Simulation summary

| compound | case | functional | remark | result |
|---|---|---|---|---|
| gaseous bis(cyclopentadienyl)dimethylhafnium (HfCp2Me2) | C atom (bonded to 3 H and Hf; one of 2 alike), free molecule | HSE06 ΔSCF on r2SCAN+rVV10 geometries | its lab check passed, but lacked some of these elements | core-level C 1s binding energy (from the vacuum level, calibrated to one measured line) 288.44 eV; core-level C 1s binding-energy shift (relative to C bonded to 4 H in gaseous CH4) -2.40 eV |
| O vacancy near the SiO2/Si(001) interface (model 2) | 1.4 Å into the amorphous SiO2 from interface 1, total charge 0, reaction: Si-Si + H2O → Si-OH + H-Si | HSE06 | one path at one site in one model; not checked against measurements | reverse barrier 2.24 eV |
| AlH2F adsorbed on Al-terminated RuAl(100) | - | RPBE//rev-vdW-DF2 | the same calculation in rev-vdW-DF2 missed its lab check | adsorption energy (negative if bound) -1.90 eV; formation energy (against Al(s), HF(g) and H2(g)) -2.32 eV |
| Si(100)-(2×1), with one OH and one H on each dimer, and every OH on the same side of the row | bis(ethylcyclopentadienyl)ruthenium adsorbed on a full inhibitor layer of (dimethylamino)trimethylsilane (bound by SiMe3(NMe2) + H* → SiC3H9* + C2H7N; 3.4 per nm²), 1.18 nm² cell | ωB97M-V//r2SCAN+rVV10 | not checked against measurements; crowded by its periodic images | molecular adsorption energy (negative if bound) -0.77 eV |
| the gas-phase dissociative ionization e⁻ + MoCl3(NCMe) → MoCl3⁺ + MeCN + 2 e⁻ | NCMe: acetonitrile | PBE0-D3(BJ)//ωB97X-D3(BJ) | not checked against measurements | thermochemical threshold energy at 0 K 9.79 eV |
| an isolated pair of neutral Cl and Sn atoms | lowest electronic state found, the interaction energy over the bare nuclei's repulsion | scalar-relativistic r2SCAN | not checked against measurements | screening function (1.2 Å apart) 0.00600; screening function (1.3 Å apart) 0.00430; screening function (1.4 Å apart) 0.00297; screening function (1.5 Å apart) 0.00193; screening function (1.6 Å apart) 0.00115; screening function (1.8 Å apart) 0.000120 |
| HCO* on Cl-precovered Rh(111), 6.0 Cl nm⁻² | in-plane cell area 1.01 nm² | rev-vdW-DF2 | - | shortest bond from adsorbate C to surface Rh 2.08 Å; shortest bond from adsorbate O to surface Rh 2.08 Å; C-H bond length within the adsorbate 1.11 Å; C-O bond length within the adsorbate 1.28 Å |
| pristine NiAl(110) | surface Al atom (bonded to 6 Ni and 2 Al, and to O of the adsorbate; 0.2 Å above the adsorbate-free surface's top heavy atom) beside intact adsorbed Si(OEt)4, at a coverage of 1.08/nm² | r2SCAN ΔSCF on r2SCAN+rVV10 geometries | its lab check passed, but had no case like this; partly dissociated, with a bond stretched by over 18% | core-level Al 2p3/2 binding-energy shift (relative to the substrate's own line) 0.46 eV; initial-state part of the Al 2p3/2 shift (relative to the substrate's own line) 0.48 eV; final-state (screening) part of the Al 2p3/2 shift (relative to the substrate's own line) -0.02 eV |